bare Mo(110) versus amorphous SiO2 with 4.1 OH per nm², initial uptake of tetrakis(dimethylamido)molybdenum after the inhibitor aniline (100 Pa; a layer with a one-molecule gap in each cell wherever it stays), precursor at 10 Pa by transition-state theory on rev-vdW-DF2//r²SCAN+rVV10 (no better than guessing on published processes) (remark: this method missed its lab check on sticking probabilities; first steps on ideal surfaces, not a film's selectivity; one patch of a glass that a learned potential made; the slab has a lower form; this approach missed its lab check on selectivity; uptake on Mo(110) may be too high; uptake on SiO2 may be too high) → lg of the substrate-to-substrate uptake rate ratio, Mo(110) divided by SiO2, T = 150 °C -2.6, lg of the substrate-to-substrate uptake rate ratio, Mo(110) divided by SiO2, T = 250 °C -3.9, lg of the substrate-to-substrate uptake rate ratio, Mo(110) divided by SiO2, T = 350 °C -4.7